Compound	Space group	Case	Functional	Result
Heusler NbRu2Ga	Fm-3m	-	AM05+SOC	cell volume per atom 14.3 Å³/atom
wurtzite-kesterite Ag₂ZnSiS₄	-	under uniaxial strain of -1% in the [001] direction	DFT-PBEsol	energy difference ΔE with respect to the unstrained lattice 0.359 meV per atom; uniaxial stress (+ tensile, − compressive) -0.563 GPa